Simulation summary

a bilayer of ZrSSe (S-Zr-Se from the bottom) on ZrSSe (Se-Zr-S from the bottom) in AcB AcB stacking, sites lettered from the bottom, anions in capitals; HSE06-D3(BJ) on r²SCAN+rVV10 geometries (remark: not checked against measurements; sensitive to the layer spacing, which this method didn't relax); ΔE vs. AcB CbA stacking: -31.49 meV per unit cell
a bilayer of SnSSe (S-Sn-Se from the bottom) on SnSSe (Se-Sn-S from the bottom) in AcB BaC stacking, sites lettered from the bottom, anions in capitals; LDA (remark: not checked against measurements); ΔE vs. AcB CbA stacking: 60.42 meV per unit cell; van der Waals gap (distance between facing atomic planes): 3.613 Å